r²SCAN predicts that rhombohedral UB2N (R-3m, No. 166) has a calculated density of 10.32 g/cm^3, an E_hull (compound itself excluded from the hull) of 216 meV atom⁻¹, an E_coh per atom of 6.48 eV per atom and a N(EF) of 0.44 per eV per atom.